r²SCAN shifted to the HSE06 gap gives Na2LiRhH6 (space group P-3m1) a direct absorption onset at α = 1 μm⁻¹ of 4.34 eV, a calculated onset–gap separation (E_onset − E_gap) of 0.39 eV, a direct absorption onset at α = 10 μm⁻¹ of 5.41 eV, an α_dir(589 nm) of 0.00 per μm and a maximum theoretical PV efficiency for a 0.5-micrometer-thick absorber (direct absorption only) of 0.0 %. r²SCAN+U shifted to the HSE06 gap predicts that BaYCuFeO5 (space group P4mm) has a direct absorption onset at α = 1 μm⁻¹ of 3.32 eV, a calculated onset–gap separation (E_onset − E_gap) of 0.60 eV, a direct absorption onset at α = 10 μm⁻¹ of 3.35 eV, an α_dir(589 nm) of 0.00 per μm and a maximum theoretical PV efficiency for a 0.5-micrometer-thick absorber (direct absorption only) of 1.7 %. r²SCAN shifted to the HSE06 gap gives CaGaSbO5 (space group C2/c) a direct absorption onset at α = 1 μm⁻¹ of 4.82 eV, a calculated onset–gap separation (E_onset − E_gap) of 0.47 eV, a direct absorption onset at α = 10 μm⁻¹ of 5.46 eV, an α_dir(589 nm) of 0.00 per μm and a maximum theoretical PV efficiency for a 0.5-micrometer-thick absorber (direct absorption only) of 0.0 %. r²SCAN+rVV10 shifted to the HSE06 gap predicts that CsCdHSe2 (space group Cmme) has a direct absorption onset at α = 1 μm⁻¹ of 3.09 eV, a calculated onset–gap separation (E_onset − E_gap) of 0.15 eV, a direct absorption onset at α = 10 μm⁻¹ of 3.83 eV, an α_dir(589 nm) of 0.00 per μm and a maximum theoretical PV efficiency for a 0.5-micrometer-thick absorber (direct absorption only) of 3.6 %. r²SCAN+rVV10 shifted to the HSE06 gap predicts that C12H8ClNO5S (space group P-1) has a direct absorption onset at α = 1 μm⁻¹ of 3.31 eV, a calculated onset–gap separation (E_onset − E_gap) of 0.08 eV, a direct absorption onset at α = 10 μm⁻¹ of 4.37 eV, an α_dir(589 nm) of 0.00 per μm and a maximum theoretical PV efficiency for a 0.5-micrometer-thick absorber (direct absorption only) of 1.7 %. r²SCAN+U shifted to the HSE06 gap predicts that Li2InCrO4 (space group I-4m2) has a direct absorption onset at α = 1 μm⁻¹ of 4.61 eV, a calculated onset–gap separation (E_onset − E_gap) of 0.30 eV, a direct absorption onset at α = 10 μm⁻¹ of 5.54 eV, an α_dir(589 nm) of 0.00 per μm and a maximum theoretical PV efficiency for a 0.5-micrometer-thick absorber (direct absorption only) of 0.0 %. r²SCAN+U shifted to the HSE06 gap predicts that MgCr2Ge4O12 (space group C2) has a direct absorption onset at α = 1 μm⁻¹ of 4.59 eV, a calculated onset–gap separation (E_onset − E_gap) of 0.19 eV, a direct absorption onset at α = 10 μm⁻¹ of 6.31 eV, an α_dir(589 nm) of 0.00 per μm and a maximum theoretical PV efficiency for a 0.5-micrometer-thick absorber (direct absorption only) of 0.0 %. r²SCAN shifted to the HSE06 gap gives InNbF6 (space group R-3) a direct absorption onset at α = 1 μm⁻¹ of 3.81 eV, a calculated onset–gap separation (E_onset − E_gap) of 0.00 eV, a direct absorption onset at α = 10 μm⁻¹ of 3.91 eV, an α_dir(589 nm) of 0.00 per μm and a maximum theoretical PV efficiency for a 0.5-micrometer-thick absorber (direct absorption only) of 0.2 %. r²SCAN shifted to the HSE06 gap gives Tm2OS2 (space group P2_1/c) (remark: 4f levels left out) a direct absorption onset at α = 1 μm⁻¹ of 3.80 eV, a calculated onset–gap separation (E_onset − E_gap) of 0.12 eV, a direct absorption onset at α = 10 μm⁻¹ of 4.21 eV, an α_dir(589 nm) of 0.00 per μm and a maximum theoretical PV efficiency for a 0.5-micrometer-thick absorber (direct absorption only) of 0.3 %. r²SCAN shifted to the HSE06 gap predicts that Rb3YSb2O6 (space group P-3m1) has a direct absorption onset at α = 1 μm⁻¹ of 4.19 eV, a calculated onset–gap separation (E_onset − E_gap) of 0.33 eV, a direct absorption onset at α = 10 μm⁻¹ of 4.45 eV, an α_dir(589 nm) of 0.00 per μm and a maximum theoretical PV efficiency for a 0.5-micrometer-thick absorber (direct absorption only) of 0.0 %. r²SCAN+rVV10 shifted to the HSE06 gap gives C19H13IN2O2 (space group P2_1) a direct absorption onset at α = 1 μm⁻¹ of 3.46 eV, a calculated onset–gap separation (E_onset − E_gap) of 0.00 eV, a direct absorption onset at α = 10 μm⁻¹ of 3.51 eV, an α_dir(589 nm) of 0.00 per μm and a maximum theoretical PV efficiency for a 0.5-micrometer-thick absorber (direct absorption only) of 1.0 %. r²SCAN shifted to the HSE06 gap predicts that TaAsO4 (space group Pnna) has a direct absorption onset at α = 1 μm⁻¹ of 4.63 eV, a calculated onset–gap separation (E_onset − E_gap) of 0.35 eV, a direct absorption onset at α = 10 μm⁻¹ of 5.04 eV, an α_dir(589 nm) of 0.00 per μm and a maximum theoretical PV efficiency for a 0.5-micrometer-thick absorber (direct absorption only) of 0.0 %.